{"compound": "SnMoS₄", "system": "2D slab", "method": "HSEsol", "CBM depth below vacuum [eV]": 5.9}
{"compound": "SnGeS4", "system": "sheet", "method": "HSE06 hybrid DFT", "CBM depth below vacuum [eV]": 5.3}